Simulation summary

| compound | symmetry | system | theory | remark | result |
|---|---|---|---|---|---|
| Sr2Ir2Sn | C2/c | (0 1 0) facet, 9.1 Å thin film | DFT-r2SCAN | - | vacuum work function 3.30 eV |
| purple plague (AuAl2) | - | magnesium on the aluminum site (Mg_Al), 1 out of 32 | DFT-r2SCAN | doubtful | average DOS within approximately ±0.4 eV of the Fermi level 0.330 states/eV per atom |
| Ni2GaO4 | I41/amd | aluminum on the gallium site (Al_Ga), 1 out of 4 | DFT-r2SCAN | - | average DOS within approximately ±0.4 eV of the Fermi level 0.408 states/eV per atom; degree of spin polarisation around EF 94.38 %; net magnetic moment of the simulation cell (spin only) 12 μ_B; maximum atom-resolved spin moment 1.368 μ_B |
| TaNi2Al3 | P4/mmm | - | WC | doubtful: it includes the strain energy of another functional's geometry | formation enthalpy -0.54 eV per atom |
| Sr2PtH4 | I4/mmm | cobalt on the platinum site (Co_Pt), 1 out of 5 | DFT-r2SCAN | - | energy of substitution 2.62 eV |
| InAl4N2P3 | R3m | (11-20) facet, 3.6 Å thin film | DFT-PBEsol | - | surface formation energy 0.58 J/m2 |
| Pt5Ni3Cu8 | C2/m | Au substituting for Pt (site 1 of 3), 1 in 15 | DFT-HSE06 | - | average DOS within approximately ±0.4 eV of the Fermi level 0.358 states/eV per atom |
| Ta4IrCo | P4/mcc | (1 0 1) facet, 7.8 Å thin film | DFT (LDA) | - | vacuum work function 4.10 eV |
| SrAg2GeS3Se | P1 | - | DFT-r2SCAN | - | cell parameter a 6.221 Å; unit-cell edge length b 6.252 Å; c-axis length 6.254 Å |
| L12 VRh3 | - | tin on the vanadium site (Sn_V), 1 out of 8 | WC | doubtful: it includes the strain energy of another functional's geometry | energy of substitution 0.45 eV |
| CaCu2AlS4 | I-42m | Cd substituting for Al, 1 in 4 | DFT-HSE06 | - | average DOS within approximately ±0.4 eV of the Fermi level 0.277 states/eV per atom |
| rhombohedral LaCuO3 | - | arsenic on the copper site (As_Cu), 1 out of 8 | r2SCAN+SOC | doubtful: it includes the strain energy of another functional's geometry | energy of substitution -3.17 eV |
| Ca2AsI | R-3m | (11-20) surface, 4.3 Å film | DFT-HSE06 | - | calculated minimum direct band gap 2.183 eV |
| rock-salt indium(III) arsenide | Fm-3m | (0 0 1) facet, 11.3 Å thin film | DFT-HSE06 | doubtful | average DOS within approximately ±0.2 eV of the Fermi level 0.434 states/eV per atom |
| beryllium selenide (BeSe) | - | arsenic on the selenium site (As_Se) in a sheet, 5.56% As doping | DFT-r2SCAN | doubtful | vacuum work function 5.74 eV |
| CsTbS2 | R-3m | - | HSE06+SOC | doubtful: the k-points may have missed a band edge, or a crossing of bands | calculated energy gap 2.90 eV |
| SrIrNiZn | R3m | neutral vacant zinc site (Va_Zn), supercell of 32 atoms | r2SCAN+rVV10 | - | average DOS within approximately ±0.4 eV of the Fermi level 0.632 states/eV per atom |
| Sb2SSe2 | R3m | sheet, 1 layer | rVV10 | - | hole effective mass (harmonic mean over directions) 0.706 m0 |
| Mg2Pb2SnS5 | R3m | (11-20) surface, 3.9 Å film | DFT-PBEsol | - | surface formation energy 0.26 J/m2 |
| Sr6S5Se | C2/m | Sc substituting for Sr (site 1 of 2), 1 in 24 | DFT-HSE06 | - | calculated occupied-unoccupied gap 0.000 eV |
| GaAl3N2P2 | P3m1 | Zn substituting for Ga, 1 in 4 | DFT-HSE06 | doubtful: it includes the strain energy of another functional's geometry | energy of substitution 0.39 eV |
| Ba2IrO4 | I4/mmm | lutetium on the barium site (Lu_Ba), 1 out of 10 | r2SCAN+D3(BJ) | - | energy of substitution -1.07 eV |
| HgP2 | P63/mmc | (11-20) facet, 6.6 Å thin film | DFT-PBEsol | - | vacuum work function 4.94 eV |
| Mg6LaIn2 | P4/mmm | - | BLYP | - | average DOS within approximately ±0.4 eV of the Fermi level 0.478 states/eV per atom |